DFT results

1. Rb2BeSiO4 (space group Fddd): DFT (r2SCAN) energy offset between the first and second valence bands 0.00 eV
2. AgCeRbSe3 (space group No. 63): r²SCAN+rVV10 energy offset between the first and second valence bands 0.00 eV
3. ordered Ba0.5Sr0.25Ca0.25O (space group No. 10): DFT (r2SCAN) energy offset between the first and second valence bands 0.01 eV
4. TaInLi4O6 (space group No. 5): DFT (r2SCAN) energy offset between the first and second valence bands 0.01 eV
5. RuLi6H8 (space group No. 225): DFT (r2SCAN) energy offset between the first and second valence bands 0.21 eV
6. InLaOSe2 (space group No. 129): DFT (r2SCAN) energy offset between the first and second valence bands 0.00 eV
7. TiMg2GeN4 (space group No. 31): DFT (r2SCAN) energy offset between the first and second valence bands 0.00 eV
8. LiBaYS3 (space group Cmcm): DFT (r2SCAN) energy offset between the first and second valence bands 0.00 eV